Computed values

ordered RbKCdSn0.5Si0.5 in Amm2, no. 38; r²SCAN; mean atomic volume: 38 A^3/atom
Pd7SnGe2 in I4/mmm, no. 139, (100) surface, 8.0-Å-thick slab; HSE (remark: doubtful: it includes the strain energy of another functional's geometry); E_surf: 1.2 J/m²
Sc2Pd5Au5 in C2/m; GGA-PBEsol; DOS within ~0.4 eV of EF: 0.320 states/eV per atom
CuInTe2 in I-42d, no. 122, Sc on the Cu site, 1-in-8 replacement; HSE (remark: doubtful: the moment doesn't fit the electron count, so bands are partly filled on this k-mesh); computed max. energy gap near EF: 0.715 eV; computed energy gap between occupied and unoccupied states: 0.000 eV; total spin magnetic moment of the cell: 0.734 μB; maximum spin magnetic moment on a single atom: 0.269 μB; vs measured: undoped CuInTe2 (chalcopyrite, I-42d): band gap = 0.95 eV (298 K)